Computed values

According to RPBE on r2SCAN geometries, the point defect Ir_B in HfB2 [P6/mmm] (remark: not checked against measurements; may not be converged with the cell's size) has an Ir impurity formation energy, referenced to bulk Ir and bulk B of 4.57 eV.

At the RPBE on r2SCAN geometries level, Pd on Zr's site in ZrSi2 [Cmcm] (remark: not checked against measurements) shows a Pd impurity formation energy, referenced to bulk Pd and bulk Zr of 2.41 eV.

At the HSE06 on r2SCAN geometries level, an extra Ir atom in amorphous Si4O5N2 (charge 0, mean over cells' lowest sites) (remark: not checked against measurements; a learned potential made the glass) shows an incorporation energy relative to an isolated Ir atom of -4.10 eV.

At the RPBE on r2SCAN geometries level, an additional hafnium atom in the amorphous TiB2 matrix (relaxed from the largest voids, site-averaged) (remark: not checked against measurements; a learned potential made the glass; the glass settled further at some sites) shows a solution energy relative to bulk Hf of -1.00 eV.

According to r2SCAN, the point defect N_i in WSi2 [I4/mmm] (most stable position, N coordination: 2 Si + 2 W, N source: N2(g)) (remark: not checked against measurements) has a heat of solution without zero-point correction of 3.22 eV and a dissolution energy including zero-point vibrational energy of 3.26 eV.

According to optB86b-vdW on r2SCAN geometries, interstitial Ta in WN [Pm-3m] (remark: not checked against measurements) has a solution energy of Ta relative to bulk Ta of -0.81 eV.

According to optB86b-vdW on r2SCAN geometries, the point defect Li_i in Mo3Si [Pm-3n] (remark: not checked against measurements) has a solution energy of Li relative to bulk Li of 5.02 eV.

According to optB86b-vdW on r2SCAN geometries, Be on Hf's site in HfN [Fm-3m] (remark: not checked against measurements) has a Be impurity formation energy, referenced to bulk Be and bulk Hf of 2.51 eV.